Simulation summary

Within DFT-HSE06, a S–B defect pair (S<sub>C</sub>–B<sub>C</sub>) in 4H-silicon carbide (4H polytype, charge 0, spin 1/2, on the hexagonal site of C and the quasi-cubic site of C, about C1 symmetry, nucleus: C with 4 Si at 1.84 to 1.90 Å, 1.84 Å from the atom with the most spin) (remark: probably depends on the cell's size) is found to have a local spin population from Voronoi analysis of 0.025 electrons, a s-orbital spin population in the atom's PAW sphere of 0.004 electrons and a PAW-sphere p spin population of the atom of 0.004 electrons.
Mn on Ge's site in rutile GeO2 [P42/mnm] (charge -1, spin 2, about D2h symmetry, nucleus: Mn with 6 O at 1.92 to 2.04 Å, part of the defect and with the most spin) was studied in r²SCAN on HSE06 geometries, where its local spin population from Voronoi analysis equals 3.666 electrons.
Within DD-PBE0 on HSE06 geometries, a N–F defect pair (N<sub>O</sub>–F<sub>O</sub>) in sinoite (disilicon dinitride oxide) (charge +1, spin 1/2, about Cs symmetry, nucleus: Si with 4 N at 1.70 to 1.74 Å, 1.7 Å from the atom with the most spin, mean of 2 alike) is found to have a local spin population from Voronoi analysis of 0.003 electrons.
Ir in an interstitial position (Ir<sub>i</sub>) in monoclinic hafnium oxide [P2<sub>1</sub>/c] (charge 0, spin 1/2, about C1 symmetry, nucleus: O with 3 Hf at 2.05 to 2.18 Å and 1 Ir at 2.47 Å, 2.47 Å from the atom with the most spin) was studied in r²SCAN on HSE06 geometries (remark: this charge is never the stable one), where its local spin population from Voronoi analysis equals 0.148 electrons.
An Os dopant on a Ti site (Os<sub>Ti</sub>) in tetragonal strontium titanate (charge +2, spin 1, about C1 symmetry, nucleus: Os with 6 O at 1.87 to 1.96 Å, part of the defect and with the most spin) was studied in DFT-HSE06 (remark: some of the distortion may be the host's own), where its local spin population from Voronoi analysis equals 1.245 electrons, its s-orbital spin population in the atom's PAW sphere equals 0.064 electrons, its PAW-sphere p spin population of the atom equals 0.010 electrons, its integrated d spin density inside the atomic PAW sphere equals 1.277 electrons and its N<sub>f</sub>↑ − N<sub>f</sub>↓ in the atom's PAW sphere equals -0.018 electrons.
Ga on Zr's site next to a vacancy of O in monoclinic ZrO2 [P21/c] (charge 0, spin 1/2, on the O site with 3 Zr at a mean 2.09 Å, about C1 symmetry, nucleus: Zr with 6 O at 2.04 to 2.28 Å, 3.48 Å from the atom with the most spin) was studied in PBEsol on HSE06 geometries (remark: this charge is never the stable one), where its local spin population from Voronoi analysis equals 0.205 electrons.
Within PBEsol on HSE06 geometries, a Sb–Pt defect pair (Sb<sub>Si</sub>–Pt<sub>Si</sub>) in silicon-I (charge 0, spin 1/2, about Cs symmetry, nucleus: Si with 1 Pt at 2.30 Å and 3 Si at 2.32 to 2.41 Å, 2.3 Å from the atom with the most spin, mean of 2 alike) is found to have a local spin population from Voronoi analysis of 0.046 electrons.
A Hg dopant on a Sn site (Hg<sub>Sn</sub>) in rutile tin dioxide [P4<sub>2</sub>/mnm] (charge +1, spin 1/2, about C2h symmetry, nucleus: Sn with 6 O at 2.03 to 2.09 Å, 2.03 Å from the atom with the most spin, mean of 2 alike) was studied in DD-PBE0 on HSE06 geometries, where its local spin population from Voronoi analysis equals -0.002 electrons.
Hf on Ga's site in zinc-blende GaP [F-43m] (charge -1, spin 1, about C3v symmetry, nucleus: P with 3 Ga at 2.34 Å and 1 Hf at 2.48 Å, 2.48 Å from the atom with the most spin, mean of 3 alike) was studied in PBEsol on HSE06 geometries, where its local spin population from Voronoi analysis equals 0.073 electrons.
A Si–N defect pair (Si<sub>Ge</sub>–N<sub>Ge</sub>) in diamond-cubic germanium [Fd-3m] (at the measured lattice, charge 0, spin 1/2, about Cs symmetry, nucleus: Ge with 3 Ge at 2.44 to 2.45 Å, with the most spin) was studied in DD-PBE0 on HSE06 geometries, where its local spin population from Voronoi analysis equals 0.401 electrons.
Within DFT-HSE06, a Hf dopant on an Al site (Hf<sub>Al</sub>) in θ-alumina (charge 0, spin 1/2, on the Al site with 6 O at a mean 1.93 Å, about Cs symmetry, nucleus: Hf with 6 O at 2.04 to 2.25 Å, part of the defect and with the most spin) is found to have a local spin population from Voronoi analysis of 0.432 electrons, a s-orbital spin population in the atom's PAW sphere of 0.009 electrons, a PAW-sphere p spin population of the atom of 0.006 electrons and an integrated d spin density inside the atomic PAW sphere of 0.342 electrons.
Within PBEsol on HSE06 geometries, a Sc dopant on a Mg site (Sc<sub>Mg</sub>) in rock-salt magnesium oxide (charge 0, spin 1/2, about D4h symmetry, nucleus: Sc with 6 O at 2.14 to 2.21 Å, part of the defect and with the most spin) (remark: not a gapped ground state in this method) is found to have a local spin population from Voronoi analysis of 0.403 electrons.
Si on Al's site next to a vacancy of N in wurtzite AlN [P63mc] (charge -3, spin 1/2, about Cs symmetry, nucleus: Al with 4 N at 1.83 to 2.03 Å, 2.77 Å from the atom with the most spin) was studied in DFT-HSE06, where its local spin population from Voronoi analysis equals -0.002 electrons, its s-orbital spin population in the atom's PAW sphere equals -0.001 electrons and its PAW-sphere p spin population of the atom equals -0.002 electrons.
Within r²SCAN on HSE06 geometries, Be on C's site next to O on C's site in C [Fd-3m] (charge -1, spin 1/2, about Cs symmetry, nucleus: O with 2 C at 1.45 Å and 1 Be at 1.62 Å, part of the defect, 2.07 Å from the atom with the most spin) is found to have a local spin population from Voronoi analysis of 0.094 electrons.
A Ge–Fe defect pair (Ge<sub>Ga</sub>–Fe<sub>Ga</sub>) in wurtzite gallium nitride [P6<sub>3</sub>mc] (charge 0, spin 2, about C1 symmetry, nucleus: Fe with 4 N at 2.02 to 2.10 Å, part of the defect and with the most spin) was studied in PBEsol on HSE06 geometries, where its local spin population from Voronoi analysis equals 3.428 electrons.
Within r²SCAN on HSE06 geometries, a Sc–C defect pair (Sc<sub>Hf</sub>–C<sub>O</sub>) in HfZrO<sub>4</sub> (HZO) [Pc] (polar orthorhombic phase, Hf and Zr in alternate (001) planes, charge +2, spin 1/2, on the O site with 1 Hf and 2 Zr at a mean 2.11 Å, about C1 symmetry, nucleus: C with 2 O at 1.36 to 1.41 Å, 1 Zr at 2.22 Å, 1 Sc at 2.26 Å and 1 Hf at 2.66 Å, part of the defect and with the most spin) is found to have a local spin population from Voronoi analysis of 0.532 electrons.
Within PBEsol on HSE06 geometries, Hf on La's site next to a vacancy of La in hexagonal La2O3 [P-3m1] (charge +1, spin 1/2, about C1 symmetry, nucleus: La with 7 O at 2.26 to 2.81 Å, 3.35 Å from the atom with the most spin) (remark: a lower, rearranged state exists) is found to have a local spin population from Voronoi analysis of 0.007 electrons.
A H–F defect pair (H<sub>i</sub>–F<sub>O</sub>) in HfSiO<sub>4</sub> (hafnium silicate) [I4<sub>1</sub>/amd] (charge +1, spin 1/2, about C1 symmetry, nucleus: Hf with 8 O at 2.11 to 2.27 Å, 4.11 Å from the atom with the most spin) was studied in r²SCAN on HSE06 geometries (remark: this charge is never the stable one), where its local spin population from Voronoi analysis equals 0.006 electrons.
H in an interstitial position (H<sub>i</sub>) in zinc-blende indium phosphide (charge 0, spin 1/2, about C3v symmetry, nucleus: P with 4 In at 2.55 to 2.58 Å, 2.58 Å from the atom with the most spin, mean of 3 alike) was studied in r²SCAN on HSE06 geometries (remark: this charge is never the stable one), where its local spin population from Voronoi analysis equals 0.068 electrons.
A Na–C defect pair (Na<sub>i</sub>–C<sub>O</sub>) in low quartz (silica) (charge 0, spin 1/2, about C1 symmetry, nucleus: Si with 3 O at 1.61 to 1.62 Å and 1 C at 1.82 Å, 1.82 Å from the atom with the most spin) was studied in PBEsol on HSE06 geometries, where its local spin population from Voronoi analysis equals 0.015 electrons.
Within r²SCAN on HSE06 geometries, Ga on Si's site next to Ga on Si's site in zinc-blende SiGe [F-43m] (an ordered alloy, charge -1, spin 1/2, about C2v symmetry, nucleus: Si with 4 Ge at 2.37 to 2.41 Å, 2.37 Å from the atom with the most spin, mean of 2 alike) (remark: the cell is far too small for this state) is found to have a local spin population from Voronoi analysis of 0.005 electrons.
Within DD-PBE0 on HSE06 geometries, Ga on As's site next to Ga on As's site in zinc-blende GaAs [F-43m] (charge +1, spin 1/2, about Cs symmetry, nucleus: Ga with 3 As at 2.44 to 2.46 Å and 1 Ga at 2.56 Å, 2.56 Å from the atom with the most spin, mean of 2 alike) (remark: the ground state is unsure) is found to have a local spin population from Voronoi analysis of 0.123 electrons.
Within DFT-HSE06, a Si–O defect pair (Si<sub>N</sub>–O<sub>N</sub>) in beta-silicon nitride (charge -1, spin 1/2, on the N site with 3 Si at a mean 1.74 Å and the N site with 3 Si at a mean 1.74 Å, about C1 symmetry, nucleus: Si with 3 N at 1.75 to 1.76 Å and 1 Si at 2.19 Å, 2.86 Å from the atom with the most spin) is found to have a local spin population from Voronoi analysis of 0.013 electrons, a s-orbital spin population in the atom's PAW sphere of 0.004 electrons, a PAW-sphere p spin population of the atom of 0.004 electrons and an integrated d spin density inside the atomic PAW sphere of 0.001 electrons.